Task: estimate the PBEsol on HSE06 geometries result for Fe<sub>Hf</sub> in m-hafnium oxide (charge +2, spin 3, about C1 symmetry, nucleus: Hf with 7 O at 2.02 to 2.23 Å, 3.91 Å from the atom with the most spin) (remark: hardly checked against measurements for such a metal; a lower, rearranged state exists; not a gapped ground state in this method; the isotropic part lacks core polarization).
Answer: isotropic ¹⁷⁷Hf hyperfine coupling a -3.74 MHz and axial ¹⁷⁷Hf hyperfine coupling b (A∥ = a + 2b) 0.12 MHz